{"formula": "gas-phase formation of Sc(CH3)Br2 and Ga(CH3)2Br from ScBr3 and Ga(CH3)3 via ligand exchange", "xc": "ωB97X-D3(BJ)", "reacting Sc-Br bond length in reactant 1 [Å]": 2.41, "first-reactant Mayer bond order for the Sc–Br bond that undergoes reaction": 1.12, "Hirshfeld charge of Sc in the first reactant [e]": 0.59, "Ga–C bond length (reacting bond, second reactant) [Å]": 1.97, "BO_Mayer(Ga–C) of the reacting bond in reactant 2": 1.03, "Hirshfeld partial charge on the Ga atom of the second reactant [e]": 0.52}